According to r2SCAN meta-GGA, a (010)-oriented surface of MoRuNi intermetallic (P2_1/m) (10.6 Å film) has a mean distance to the nearest neighbour of 2.526 Å, a distance between the film's outermost nuclei of 8.362 Å and a shortest distance between two atoms of 2.475 Å.

According to r2SCAN meta-GGA, a (001)-oriented surface of lanthanum palladium arsenide (La2PdAs) (Cmcm) (8.7 Å film) has a mean distance to the nearest neighbour of 2.905 Å, a distance between the film's outermost nuclei of 6.574 Å and a shortest distance between two atoms of 2.823 Å.

At the r2SCAN meta-GGA level, the (100) surface of BaAu3Ge (I4mm) (11.9 Å film) shows a mean distance to the nearest neighbour of 2.709 Å, a distance between the film's outermost nuclei of 9.883 Å and a shortest distance between two atoms of 2.509 Å.

According to DFT (PBEsol), a (110)-oriented surface of cobalt platinum silicide (CoPtSi) (F-43m) (9.6 Å film) has a mean distance to the nearest neighbour of 2.336 Å, a distance between the film's outermost nuclei of 7.761 Å and a shortest distance between two atoms of 2.293 Å.

At the DFT (PBEsol) level, a (110)-oriented surface of Ti2CrCo intermetallic (Fm-3m) (6.3 Å film) shows a mean distance to the nearest neighbour of 2.495 Å, a distance between the film's outermost nuclei of 4.208 Å and a shortest distance between two atoms of 2.405 Å.

At the r2SCAN meta-GGA level, a (10-10)-oriented surface of MgScCu2 intermetallic (P6_3/mmc) (11.4 Å film) shows a mean distance to the nearest neighbour of 2.536 Å, a distance between the film's outermost nuclei of 9.719 Å and a shortest distance between two atoms of 2.356 Å.

According to HSE06 hybrid DFT, a (11-20)-oriented surface of potassium telluride (KTe) (P6_3/mmc) (11.1 Å film) has a mean distance to the nearest neighbour of 3.126 Å, a distance between the film's outermost nuclei of 8.445 Å and a shortest distance between two atoms of 2.793 Å.

At the r2SCAN meta-GGA level, the (110) surface of W6Mo (C2/m) (8.7 Å film) shows a mean distance to the nearest neighbour of 2.627 Å, a distance between the film's outermost nuclei of 7.710 Å and a shortest distance between two atoms of 2.531 Å.

At the DFT (PBEsol) level, a (100) film of ZrTiAg (about 9 Å thick, with Cu for the outermost Ag) shows a mean distance to the nearest neighbour of 2.726 Å, a height between the outermost atoms of 7.442 Å and a distance from a replaced site to the nearest atom of the rest of the film of 2.563 Å.

According to r2SCAN meta-GGA, a (10-10)-oriented surface of Y3PtGa3Sn2 intermetallic (P-62m) (6.3 Å film) has a mean distance to the nearest neighbour of 2.785 Å, a distance between the film's outermost nuclei of 4.755 Å and a shortest distance between two atoms of 2.688 Å.

At the r2SCAN meta-GGA level, the (100) surface of Pd2Cu2InSn (I4mm) (5.6 Å film) shows a mean distance to the nearest neighbour of 2.616 Å, a distance between the film's outermost nuclei of 3.960 Å and a shortest distance between two atoms of 2.539 Å.

At the r2SCAN meta-GGA level, a (11-20)-oriented surface of Sn2Si7C (R3m) (5.8 Å film) shows a mean distance to the nearest neighbour of 2.234 Å, a distance between the film's outermost nuclei of 4.881 Å and a shortest distance between two atoms of 1.762 Å.